Calculated properties

DFT (r2SCAN) run on Ta7VC8 (No. 2), B_C center (site 4 of 4), 1/16 substitution finished: substitution energy = 0.09 eV
MACE-MPA-0 (machine-learned potential) run on AuCu3In (No. 15), Ag_In center, 1/6 substitution finished: substitution energy = 0.32 eV